DFT results

Calculations on BaSrPd2Ag (C2, monoclinic) with PET-OMAD-S (machine-learned potential) yield a volume of 24.6 Å³/atom. Calculations on NbCoCuAl (F-43m, cubic) with DFT-HSE06 (remark: doubtful: it includes the strain energy of another functional's geometry) yield a formation energy of -0.16 eV/atom.